* monoclinic HfO2 [P21/c], N on O's site next to interstitial Li: DFT-HSE06 (remark: some electrons of N_O–Li_i(-2) may be the host's own) net spin magnetic moment m_s at defect charge -2 0 μ_B
* diamond cubic silicon [Fd-3m], C–Ge defect pair (C_i–Ge_Si): DFT-HSE06 net spin magnetic moment m_s at defect charge +1 1 μ_B, net spin magnetic moment m_s at defect charge 0 0 μ_B, net spin magnetic moment m_s at defect charge -1 1 μ_B
* cubic yttria, Al–Al defect pair (Al_Y–Al_Y): DFT-HSE06 (remark: the host may rearrange around Al_Y–Al_Y(+2)) net spin magnetic moment m_s at defect charge +2 2 μ_B
* zinc-blende GaAs [F-43m], In on Ga's site next to Te on As's site: DFT-HSE06 net spin magnetic moment m_s at defect charge +1 0 μ_B
* ordered Hf0.5Zr0.5O2 [Pc], vacancy–F defect pair (V_Hf–F_O), alloy with ordered site occupancy: DFT-HSE06 (remark: the host may rearrange around F_O–v_Hf(0); F_O–v_Hf can rearrange into a lower defect) net spin magnetic moment m_s at defect charge 0 1 μ_B
* zinc-blende GaSb [F-43m], Ga on Sb's site next to Si on Sb's site: DFT-HSE06 net spin magnetic moment m_s at defect charge -1 0 μ_B, net spin magnetic moment m_s at defect charge -2 1 μ_B, net spin magnetic moment m_s at defect charge -3 0 μ_B
* IGZO [P2/m], vacancy–Zn defect pair (V_O–Zn_Ga), alloy with ordered site occupancy: DFT-HSE06 net spin magnetic moment m_s at defect charge +1 0 μ_B, net spin magnetic moment m_s at defect charge -1 0 μ_B
* rutile SnO2 [P42/mnm], Nb on Sn's site next to a vacancy of O: DFT-HSE06 net spin magnetic moment m_s at defect charge +3 0 μ_B, net spin magnetic moment m_s at defect charge +1 0 μ_B
* C [Fd-3m], B on C's site next to Ge on C's site: DFT-HSE06 net spin magnetic moment m_s at defect charge +1 0 μ_B, net spin magnetic moment m_s at defect charge 0 1 μ_B, net spin magnetic moment m_s at defect charge -1 0 μ_B
* alpha-quartz germania [P3121], Y–Si defect pair (Y_Ge–Si_Ge): DFT-HSE06 (remark: Si_Ge–Y_Ge can rearrange into a lower defect; the host may rearrange around Si_Ge–Y_Ge(+1); another spin is within 0.1 eV) net spin magnetic moment m_s at defect charge +1 2 μ_B
* β-silicon nitride, Ge–C defect pair (Ge_Si–C_Si): DFT-HSE06 net spin magnetic moment m_s at defect charge +1 1 μ_B, net spin magnetic moment m_s at defect charge 0 0 μ_B, net spin magnetic moment m_s at defect charge -1 1 μ_B, net spin magnetic moment m_s at defect charge -2 0 μ_B
* A-lanthana, vacancy–Y defect pair (V_La–Y_La): DFT-HSE06 (remark: the host may rearrange around Y_La–v_La(0)) net spin magnetic moment m_s at defect charge 0 1 μ_B
* hexagonal boron nitride, C–C defect pair (C_N–C_B): DFT-HSE06 net spin magnetic moment m_s at defect charge +1 1 μ_B, net spin magnetic moment m_s at defect charge 0 0 μ_B, net spin magnetic moment m_s at defect charge -1 1 μ_B
* beta-gallium(III) oxide [C2/m], Ga–S defect pair (Ga_i–S_O): DFT-HSE06 (remark: S_O–Ga_i(+3) may not be converged) net spin magnetic moment m_s at defect charge +3 0 μ_B
* 4H-silicon carbide, vacancy–P defect pair (V_Si–P_Si): DFT-HSE06 (remark: P_Si–v_Si can rearrange into a lower defect; another spin is within 0.1 eV) net spin magnetic moment m_s at defect charge 0 3 μ_B
* wurtzite zinc oxide [P63mc], Zn–Na defect pair (Zn_i–Na_Zn): DFT-HSE06 (remark: Na_Zn–Zn_i(+1) has rearranged away from the named sites) net spin magnetic moment m_s at defect charge +1 0 μ_B